Relaxed structures from a DFT study of Al(N(CH3)2)2(acac) adsorbed on Al/Cu-terminated θ-CuAl2(101)

They can include metastable forms and reference structures, such as a clean host or a free molecule. Learned potentials proposed many of the starting structures, and made any amorphous part.

A slab (Al65C9Cu32H19N2O2), relaxed in rev-vdW-DF2 with the first 40 atoms held:
129
Lattice="14.366 0 0 -5.9777 13.0633 0 0 0 27.5" pbc="T T F"
Al 4.841 0.175 6
Al 9.481 1.808 6
Al -0.245 3.441 6
Al 4.395 5.074 6
Al 9.035 6.707 6
Al -0.691 8.339 6
Al 3.949 9.972 6
Al 8.589 11.605 6
Cu 0.677 1.055 6.348
Cu 5.317 2.688 6.348
Cu 9.958 4.321 6.348
Cu 0.232 5.954 6.348
Cu 4.872 7.587 6.348
Cu 9.512 9.22 6.348
Cu -0.214 10.852 6.348
Cu 4.426 12.485 6.348
Al 12.49 0.901 6.696
Al 2.764 2.534 6.696
Al 7.404 4.167 6.696
Al -2.322 5.8 6.696
Al 2.318 7.433 6.696
Al 6.958 9.066 6.696
Al -2.768 10.699 6.696
Al 1.872 12.332 6.696
Al 7.045 1.556 7.896
Al 11.685 3.189 7.896
Al 1.959 4.822 7.896
Al 6.599 6.455 7.896
Al -3.127 8.088 7.896
Al 1.513 9.721 7.896
Al 6.153 11.353 7.896
Al -3.573 12.986 7.896
Cu 4.492 1.402 8.244
Cu 9.132 3.035 8.244
Cu -0.594 4.668 8.244
Cu 4.046 6.301 8.244
Cu 8.686 7.934 8.244
Cu -1.04 9.567 8.244
Cu 3.6 11.2 8.244
Cu 8.24 12.833 8.244
Al 10.03 0.642 8.58
Al 0.288 2.27 8.58
Al 4.965 3.927 8.579
Al 9.586 5.54 8.589
Al -0.132 7.166 8.608
Al 4.51 8.816 8.579
Al 9.123 10.435 8.587
Al -0.589 12.079 8.59
Al 2.749 2.507 9.667
Al 2.318 7.416 9.746
Al -2.791 10.623 9.721
Al 12.455 0.843 9.766
Al 7.389 4.12 9.767
Al -2.347 5.748 9.762
Al 6.933 9.01 9.773
Al 1.855 12.281 9.763
Cu 8.272 1.727 10.146
Cu -1.465 3.363 10.148
Cu 7.823 6.623 10.145
Cu -1.901 8.249 10.147
Cu 2.745 9.897 10.145
Cu 3.634 0.112 10.19
Cu 3.189 5.047 10.155
Cu 7.369 11.523 10.152
Al 5.725 1.536 10.511
Al 10.35 3.158 10.506
Al 0.615 4.823 10.48
Al 5.277 6.434 10.515
Al 9.91 8.037 10.509
Al 0.202 9.673 10.493
Al 4.821 11.318 10.512
Al -4.922 12.931 10.528
Al 9.955 0.583 11.647
Al 0.223 2.241 11.598
Al 4.85 3.849 11.646
Al 9.054 10.352 11.637
Al -0.642 11.992 11.626
Al 9.502 5.474 11.656
Al -0.22 7.137 11.668
Al 4.409 8.742 11.673
Cu 2.348 3.594 11.86
Cu -3.186 11.712 11.949
Cu 7.433 0.337 12.036
Cu 12.062 1.973 12.029
Cu 6.972 5.244 12.042
Cu -2.75 6.871 12.042
Cu 1.904 8.489 12.018
Cu 6.524 10.137 12.045
Al 2.738 1.26 12.289
Al 7.396 2.852 12.341
Al 12.031 4.482 12.325
Al -2.773 9.357 12.346
Al 2.215 6.069 12.417
Al 6.949 7.745 12.351
Al 1.864 10.996 12.35
Al 6.478 12.639 12.355
N 2.838 1.434 14.238
H 4.905 1.956 14.215
H 4.537 5.422 14.165
Al 2.221 3.439 14.314
N 2.406 5.514 14.317
H 4.587 0.23 14.538
H 0.917 0.586 14.6
C 4.225 1.256 14.729
O 0.439 3.236 14.735
H 3.899 7.013 14.666
H 0.383 5.919 14.85
C 3.762 5.922 14.771
H -3.701 12.515 14.813
C 1.951 0.497 14.966
H 1.503 7.282 15.112
C 1.4 6.184 15.176
H 12.538 2.023 15.266
H 12.296 3.753 15.447
H 4.279 1.453 15.812
H 3.916 5.645 15.826
C 12.789 2.882 15.911
C -0.099 3.09 15.906
H 1.969 0.708 16.05
O 2.768 3.457 16.117
H 1.53 5.885 16.231
H 12.391 2.726 16.92
C 0.633 3.122 17.1
C 2.024 3.306 17.156
H 0.092 2.995 18.036
H 3.51 2.55 18.489
C 2.741 3.338 18.473
H 3.272 4.298 18.574
H 2.064 3.205 19.323

A slab (Al65C9Cu32H19N2O2), relaxed in rev-vdW-DF2 with the first 40 atoms held:
129
Lattice="14.366 0 0 -5.9777 13.0633 0 0 0 27.5" pbc="T T F"
Al 4.841 0.175 6
Al 9.481 1.808 6
Al -0.245 3.441 6
Al 4.395 5.074 6
Al 9.035 6.707 6
Al -0.691 8.339 6
Al 3.949 9.972 6
Al 8.589 11.605 6
Cu 0.677 1.055 6.348
Cu 5.317 2.688 6.348
Cu 9.958 4.321 6.348
Cu 0.232 5.954 6.348
Cu 4.872 7.587 6.348
Cu 9.512 9.22 6.348
Cu -0.214 10.852 6.348
Cu 4.426 12.485 6.348
Al 12.49 0.901 6.696
Al 2.764 2.534 6.696
Al 7.404 4.167 6.696
Al -2.322 5.8 6.696
Al 2.318 7.433 6.696
Al 6.958 9.066 6.696
Al -2.768 10.699 6.696
Al 1.872 12.332 6.696
Al 7.045 1.556 7.896
Al 11.685 3.189 7.896
Al 1.959 4.822 7.896
Al 6.599 6.455 7.896
Al -3.127 8.088 7.896
Al 1.513 9.721 7.896
Al 6.153 11.353 7.896
Al -3.573 12.986 7.896
Cu 4.492 1.402 8.244
Cu 9.132 3.035 8.244
Cu -0.594 4.668 8.244
Cu 4.046 6.301 8.244
Cu 8.686 7.934 8.244
Cu -1.04 9.567 8.244
Cu 3.6 11.2 8.244
Cu 8.24 12.833 8.244
Al 10.063 0.656 8.574
Al 0.309 2.263 8.615
Al 4.948 3.91 8.582
Al 9.588 5.554 8.577
Al -0.144 7.172 8.578
Al 4.485 8.822 8.588
Al 9.129 10.433 8.616
Al -0.588 12.094 8.601
Al -2.346 5.728 9.749
Al 2.303 7.378 9.72
Al -2.77 10.642 9.684
Al 1.868 12.315 9.714
Al 12.47 0.841 9.774
Al 2.73 2.487 9.768
Al 7.386 4.125 9.765
Al 6.921 9.015 9.757
Cu 8.296 1.753 10.129
Cu -1.437 3.347 10.147
Cu 3.204 5 10.126
Cu 7.825 6.625 10.141
Cu 7.37 11.514 10.147
Cu 3.627 0.125 10.248
Cu -1.896 8.256 10.156
Cu 2.696 9.941 10.203
Al 5.757 1.567 10.462
Al 10.384 3.153 10.514
Al 0.667 4.748 10.489
Al 5.274 6.462 10.509
Al 9.933 8.043 10.516
Al 4.819 11.335 10.519
Al -4.912 12.978 10.54
Al 0.098 9.769 10.587
Al -0.198 7.06 11.57
Al 9.993 0.598 11.655
Al 0.323 2.218 11.697
Al 4.905 3.953 11.685
Al 9.527 5.471 11.654
Al 4.412 8.752 11.653
Al 9.006 10.256 11.675
Al -0.703 12.161 11.774
Cu 7.486 0.369 11.95
Cu 1.869 8.479 11.944
Cu -3.319 11.548 11.855
Cu 12.112 1.982 12.048
Cu 2.368 3.649 12.033
Cu 7.009 5.263 12.043
Cu -2.738 6.854 12.001
Cu 6.496 10.149 12.05
Al 12.086 4.485 12.341
Al 2.349 6.128 12.328
Al 6.995 7.775 12.346
Al 3.66 1.612 12.369
Al 7.466 2.865 12.366
Al 1.705 11.03 12.44
Al 6.542 12.648 12.354
Al -2.403 9.342 12.484
O -1.327 12.275 13.559
H -4.025 12.61 13.759
C 3.941 0.473 14.065
H -0.153 8.006 14.321
C 2.536 0.083 14.538
N -1.686 9.486 14.481
N 1.294 10.909 14.458
H 1.673 8.802 14.563
Al -0.634 11.087 14.711
H 1.453 13.039 14.705
H 1.976 1.003 14.775
H -1.741 7.378 14.803
H 2.995 12.154 14.841
C -1.042 8.222 14.928
H -3.528 10.494 14.918
H -3.579 8.725 15.117
C 1.932 9.724 15.098
H 3.03 9.827 15.059
C 1.92 12.118 15.084
C 4.705 1.013 15.233
H 4.814 2.096 15.327
C -2.956 9.624 15.263
H -3.411 12.531 15.453
H -0.753 8.279 15.993
H 1.634 9.638 16.158
O -0.897 11.931 16.229
H 1.805 12.073 16.178
C 5.151 0.235 16.251
H -2.745 9.736 16.339
C 5.759 0.784 17.503
H 5.781 1.881 17.49
H 6.784 0.409 17.65
H 5.17 0.449 18.372

A slab (Al65C9Cu32H19N2O2), relaxed in rev-vdW-DF2 with the first 40 atoms held:
129
Lattice="14.366 0 0 -5.9777 13.0633 0 0 0 27.5" pbc="T T F"
Al 4.841 0.175 6
Al 9.481 1.808 6
Al -0.245 3.441 6
Al 4.395 5.074 6
Al 9.035 6.707 6
Al -0.691 8.339 6
Al 3.949 9.972 6
Al 8.589 11.605 6
Cu 0.677 1.055 6.348
Cu 5.317 2.688 6.348
Cu 9.958 4.321 6.348
Cu 0.232 5.954 6.348
Cu 4.872 7.587 6.348
Cu 9.512 9.22 6.348
Cu -0.214 10.852 6.348
Cu 4.426 12.485 6.348
Al 12.49 0.901 6.696
Al 2.764 2.534 6.696
Al 7.404 4.167 6.696
Al -2.322 5.8 6.696
Al 2.318 7.433 6.696
Al 6.958 9.066 6.696
Al -2.768 10.699 6.696
Al 1.872 12.332 6.696
Al 7.045 1.556 7.896
Al 11.685 3.189 7.896
Al 1.959 4.822 7.896
Al 6.599 6.455 7.896
Al -3.127 8.088 7.896
Al 1.513 9.721 7.896
Al 6.153 11.353 7.896
Al -3.573 12.986 7.896
Cu 4.492 1.402 8.244
Cu 9.132 3.035 8.244
Cu -0.594 4.668 8.244
Cu 4.046 6.301 8.244
Cu 8.686 7.934 8.244
Cu -1.04 9.567 8.244
Cu 3.6 11.2 8.244
Cu 8.24 12.833 8.244
Al 10.046 0.652 8.581
Al 0.289 2.271 8.585
Al 4.944 3.914 8.59
Al 9.589 5.541 8.583
Al -0.157 7.168 8.581
Al 4.514 8.824 8.585
Al 9.146 10.44 8.588
Al -0.579 12.065 8.607
Al 2.74 2.458 9.719
Al 2.295 7.409 9.682
Al 1.871 12.316 9.739
Al 12.469 0.843 9.78
Al 7.39 4.119 9.762
Al -2.353 5.742 9.776
Al 6.945 9.02 9.755
Al -2.789 10.639 9.769
Cu 3.63 0.084 10.144
Cu 8.279 1.735 10.143
Cu 7.828 6.623 10.141
Cu -1.908 8.259 10.148
Cu 7.379 11.522 10.142
Cu -1.465 3.356 10.15
Cu 3.191 5.009 10.186
Cu 2.738 9.938 10.159
Al 5.735 1.513 10.488
Al 10.355 3.154 10.512
Al 0.611 4.774 10.535
Al 5.277 6.436 10.516
Al 9.91 8.05 10.512
Al 0.175 9.714 10.494
Al 4.829 11.333 10.517
Al -4.901 12.934 10.51
Al 0.221 2.188 11.639
Al 4.893 3.827 11.619
Al -0.205 7.137 11.604
Al 4.413 8.756 11.648
Al -0.652 12.038 11.647
Al 9.937 0.576 11.677
Al 9.515 5.482 11.652
Al 9.057 10.37 11.655
Cu 2.345 3.544 11.944
Cu 1.895 8.492 11.903
Cu 7.433 0.334 12.013
Cu 12.057 1.968 12.046
Cu 6.989 5.238 12.038
Cu -2.734 6.871 12.046
Cu 6.53 10.145 12.032
Cu -3.188 11.761 12.039
Al 2.76 1.189 12.345
Al 7.399 2.835 12.35
Al 2.363 6.165 12.292
Al 6.972 7.752 12.316
Al 12.013 4.469 12.359
Al -2.796 9.366 12.35
Al 1.826 10.992 12.407
Al 6.491 12.635 12.364
N 2.509 6.305 14.235
H 4.627 6.072 14.314
Al 2.488 8.422 14.308
N 1.893 10.436 14.312
H -0.162 9.865 14.37
H 0.396 6.191 14.521
H 3.816 11.292 14.65
H 1.247 4.626 14.664
H 3.705 4.591 14.69
O 4.257 8.685 14.749
C 3.724 5.689 14.814
H 0.135 11.584 14.759
C 1.317 5.707 14.885
C 0.526 10.558 14.881
H 2.448 12.376 15.024
C 2.801 11.33 15.074
H 6.782 8.157 15.436
H 6.498 9.89 15.361
H 3.792 5.91 15.894
C 4.795 8.74 15.926
H 1.368 5.841 15.978
C 6.266 8.987 15.951
H 0.532 10.311 15.955
O 1.93 8.293 16.097
H 2.844 11.029 16.135
H 6.658 9.087 16.97
C 2.676 8.359 17.145
C 4.063 8.574 17.11
H 4.6 8.625 18.056
H 1.397 7.258 18.453
C 1.96 8.204 18.454
H 1.219 9.012 18.56
H 2.643 8.224 19.311

A slab (Al65C9Cu32H19N2O2), relaxed in rev-vdW-DF2 with the first 40 atoms held:
129
Lattice="14.366 0 0 -5.9777 13.0633 0 0 0 27.5" pbc="T T F"
Al 4.841 0.175 6
Al 9.481 1.808 6
Al -0.245 3.441 6
Al 4.395 5.074 6
Al 9.035 6.707 6
Al -0.691 8.339 6
Al 3.949 9.972 6
Al 8.589 11.605 6
Cu 0.677 1.055 6.348
Cu 5.317 2.688 6.348
Cu 9.958 4.321 6.348
Cu 0.232 5.954 6.348
Cu 4.872 7.587 6.348
Cu 9.512 9.22 6.348
Cu -0.214 10.852 6.348
Cu 4.426 12.485 6.348
Al 12.49 0.901 6.696
Al 2.764 2.534 6.696
Al 7.404 4.167 6.696
Al -2.322 5.8 6.696
Al 2.318 7.433 6.696
Al 6.958 9.066 6.696
Al -2.768 10.699 6.696
Al 1.872 12.332 6.696
Al 7.045 1.556 7.896
Al 11.685 3.189 7.896
Al 1.959 4.822 7.896
Al 6.599 6.455 7.896
Al -3.127 8.088 7.896
Al 1.513 9.721 7.896
Al 6.153 11.353 7.896
Al -3.573 12.986 7.896
Cu 4.492 1.402 8.244
Cu 9.132 3.035 8.244
Cu -0.594 4.668 8.244
Cu 4.046 6.301 8.244
Cu 8.686 7.934 8.244
Cu -1.04 9.567 8.244
Cu 3.6 11.2 8.244
Cu 8.24 12.833 8.244
Al 9.98 0.638 8.572
Al 0.321 2.292 8.572
Al 4.946 3.91 8.593
Al 9.597 5.537 8.604
Al -0.126 7.187 8.58
Al 4.496 8.813 8.597
Al 9.149 10.447 8.575
Al -0.598 12.069 8.578
Al 12.445 0.852 9.61
Al -2.322 5.774 9.74
Al 1.829 12.287 9.743
Al 2.746 2.48 9.774
Al 7.386 4.121 9.755
Al 2.302 7.393 9.776
Al 6.93 9.019 9.75
Al -2.784 10.638 9.763
Cu 3.174 4.994 10.148
Cu 7.82 6.629 10.148
Cu -1.892 8.255 10.147
Cu 7.366 11.531 10.135
Cu 3.622 0.088 10.151
Cu 8.274 1.705 10.185
Cu -1.463 3.398 10.165
Cu 2.752 9.923 10.152
Al 5.682 1.531 10.499
Al 10.323 3.088 10.523
Al 0.624 4.816 10.518
Al 5.258 6.44 10.524
Al 9.945 7.998 10.486
Al 0.192 9.674 10.503
Al -4.881 12.936 10.491
Al 4.752 11.556 10.696
Al 0.233 2.203 11.583
Al 9.5 5.471 11.642
Al 4.458 8.808 11.61
Al 9.091 10.327 11.558
Al -0.686 11.986 11.642
Al 4.846 3.868 11.665
Al -0.225 7.122 11.693
Cu 12.076 1.87 11.82
Cu 7.348 0.342 12.013
Cu 2.323 3.601 12.044
Cu 6.967 5.273 12.04
Cu -2.728 6.827 12.025
Cu 1.913 8.517 12.036
Cu 6.548 10.203 12.006
Cu -3.198 11.748 12.04
Al 9.886 0.667 12.225
Al 7.341 2.873 12.271
Al 6.965 7.795 12.337
Al -2.761 9.344 12.347
Al 1.85 11.028 12.32
Al 7.003 12.767 12.32
Al 2.758 1.202 12.359
Al 11.917 4.393 12.383
Al 2.298 6.112 12.356
O 13.148 0.14 14.247
H -0.202 3.522 14.2
N 10.107 0.803 14.269
Al 11.867 1.704 14.265
N 12.032 3.748 14.278
H -4.885 11.809 14.305
H 4.917 11.873 14.298
H 8.112 10.697 14.401
H 8.936 2.552 14.611
H 10.035 4.352 14.732
H -0.759 5.146 14.682
C -0.967 4.066 14.781
H 3.222 12.02 14.816
C 4.212 12.507 14.858
H 8.102 1.023 14.96
C 9.073 1.543 15.026
C 8.662 11.475 14.975
C 11.053 4.474 15.13
H 11.279 5.554 15.131
C 7.756 12.591 15.297
H -0.873 3.785 15.843
H 9.097 11.025 15.876
H 4.532 12.553 15.914
H 9.363 1.632 16.089
O 12.042 1.75 16.097
H 11.089 4.095 16.164
C 7.503 12.997 16.602
C 12.653 1.001 16.966
H 8.003 12.444 17.395
C 12.425 1.364 18.4
H 11.347 1.329 18.625
H 12.752 2.401 18.578
H 12.958 0.696 19.086
